formula & system & functional & remark & result \\
\hline
adsorbate-free NiAl(110) & ordered monolayer of the carboxylic acid C7HF5O2 (R-COOH → RCOO* + ½ H2, R = pentafluorophenyl) & optB88-vdW on rev-vdW-DF2 geometries & not checked against measurements; a small difference, which magnifies errors & energy change per molecule added on taking the packing density from 2.89 to 3.46 per nm² (negative if energy is released) -2.8 eV; energy change per molecule added on taking the packing density from 3.46 to 4.33 per nm² (negative if energy is released) -2.5 eV \\
uncovered (0001) surface of the hexagonal phase of La2O3 & ordered monolayer of the alcohol C8H18O (R-OH → RO* + H*, R = octyl, H* on a surface anion) & rev-vdW-DF2 & not checked against measurements; a small difference, which magnifies errors; at one density or more, includes a rearrangement of the surface & energy change per molecule added on taking the packing density from 2.99 to 3.74 per nm² (negative if energy is released) -2.1 eV; energy change per molecule added on taking the packing density from 3.74 to 4.99 per nm² (negative if energy is released) -1.3 eV \\